According to r2SCAN on HSE06 geometries, the F_i–F_O center in m-HfO2 (charge +1, spin 1/2, on the O site with 3 Hf at a mean 2.08 Å, about C1 symmetry, nucleus: Hf with 7 O at 2.06 to 2.20 Å, 2.16 Å from the atom with the most spin) (remark: a lower, rearranged state exists) has a Voronoi spin population of the atom of -0.015 electrons. According to DD-PBE0 on HSE06 geometries, Ga on Si's site next to Ga on Si's site in diamond cubic Si (Fd-3m) (charge -1, spin 1/2, about D3d symmetry, nucleus: Si with 4 Si at 2.35 to 2.36 Å, 5.87 Å from the atom with the most spin, mean of 6 alike) has a Voronoi spin population of the atom of 0.012 electrons. According to r2SCAN on HSE06 geometries, the Va_C–Al_Si center in 4H-SiC (P6_3mc, hexagonal) (4H polytype, charge 0, spin 1/2, on the hexagonal site of C and the quasi-cubic site of Si, about Cs symmetry, nucleus: Si with 3 C at 1.87 to 1.90 Å, 3.22 Å from the atom with the most spin, mean of 2 alike) has a Voronoi spin population of the atom of 0.103 electrons. According to PBEsol on HSE06 geometries, a vacancy of N in β-Si3N4 (P63/m) (charge +2, spin 1/2, on the N site with 3 Si at a mean 1.73 Å, about Cs symmetry, nucleus: Si with 3 N at 1.68 Å, 3.5 Å from the atom with the most spin) (remark: this charge is never the stable one) has a Voronoi spin population of the atom of 0.182 electrons.